DFT results

At the HSE level, BiIn2FeO6 (R3) (remark: not the ground state) shows a bulk modulus of 169 GPa.